With GGA-PBEsol, we obtain for 1T-Ta2CS2 a coherence length without defects of 470 nm, a product of λ and the phonons' mean square energy of 506 meV², a spread of the superconducting gap over the Fermi surface of 50 %, a London penetration depth without defects of 61 nm and a logarithmic mean energy of the phonons that couple of 18.9 meV. With GGA-PBEsol, we obtain for MoB (I41/amd) a coherence length without defects of 1331 nm, a product of λ and the phonons' mean square energy of 634 meV², a London penetration depth without defects of 42 nm and a logarithmic mean energy of the phonons that couple of 31.9 meV.